Computed values

Q: What does rev-vdW-DF2 give for the reaction Ru(hfac)2(CO)2* → Ru(hfac)2(CO)* + CO* on Ru(0001) precovered with 3.8 NH per nm² (1.59 nm² cell, hfac: hexafluoroacetylacetonate) (remark: this method missed its lab check on clean surfaces' barriers; any barrier to entering the layer is left out)?
A: The E_TS relative to the gas-phase reactant is -2.76 eV.